First-principles data

Within PET-OMat-S (machine-learned potential), CdPb3Sn2Se4Te2 in C2 (remark: doubtful: the cell and its end members may not have kept one structure) is found to have an energy of mixing from Pb2SnSe2Te and Cd2SnSe2Te in the Immm structure of 4.446 meV/atom.